Calculated properties

According to PET-OMat-S+D3(BJ) (machine-learned potential), Zn₂SnGeP₄ (I4̄, No. 82) (applied [100]–[001] shear of +3.6%) has an E_strained − E_unstrained of 5.202 meV per atom and a shearing stress of 2.177 GPa.
According to optB88-vdW, YLu₂F₃Br₆ (C2/m, No. 12) (uniaxially strained by -1% along [001]) has an E_strained − E_unstrained of 0.320 meV per atom and a tension-positive uniaxial stress of -0.354 GPa.
At the PET-OMat-S (machine-learned potential) level, Rb₂LiIrBr₆ (P3̄m1, No. 164) ((112̄0)-plane biaxial strain: -1.2%) shows an E_strained − E_unstrained of 0.559 meV per atom and an average of the two in-plane principal stresses (tension taken as positive) of -0.247 GPa.
At the PET-MAD-S 1.6+D3(BJ) (machine-learned potential) level, La3CuSnSe7 (P63) (-1.5% uniaxial strain along [11-20]) shows an E_strained − E_unstrained of 1.071 meV per atom and a tension-positive uniaxial stress of -0.864 GPa.
According to DFT (r2SCAN), ceria (CeO₂) (Fm3̄m, No. 225) (uniaxially strained by -1.5% along [001]) has an E_strained − E_unstrained of 3.291 meV per atom and a tension-positive uniaxial stress of -4.782 GPa.
According to DFT (r2SCAN), LiScPtSi (F4̄3m, No. 216) ((001)-plane biaxial strain: +1%) has an E_strained − E_unstrained of 1.480 meV per atom and an average of the two in-plane principal stresses (tension taken as positive) of 1.795 GPa.
At the DFT (r2SCAN) level, YSc₃O₈ (Cm, No. 8) ((010)-plane biaxial strain: +0.8%) shows an E_strained − E_unstrained of 1.204 meV per atom and an average of the two in-plane principal stresses (tension taken as positive) of 2.176 GPa.
According to TPSS, cubic Na₃Sb (uniaxially strained by +0.5% along [001]) has an E_strained − E_unstrained of 0.024 meV per atom and a tension-positive uniaxial stress of 0.053 GPa.
At the DFT (PBEsol) level, 2H-SiC (applied [112̄0]–[11̄00] shear of +1.2%) shows an E_strained − E_unstrained of 0.915 meV per atom and a shearing stress of 2.359 GPa.
At the r2SCAN+D3(BJ) level, RbKLi₂Se₂ (P4mm, No. 99) (+3% equibiaxial strain in (110), other strain components zero) shows an E_strained − E_unstrained of 8.466 meV per atom and an average of the two in-plane principal stresses (tension taken as positive) of 1.671 GPa.
According to DFT (r2SCAN), AlBAs₂ (P4̄m2, No. 115) (uniaxially strained by +1.6% along [001]) has an E_strained − E_unstrained of 2.385 meV per atom and a tension-positive uniaxial stress of 2.666 GPa.
At the DFT (r2SCAN) level, TaP (I4₁md, No. 109) (uniaxially strained by -1.2% along [001]) shows an E_strained − E_unstrained of 1.568 meV per atom and a tension-positive uniaxial stress of -2.830 GPa.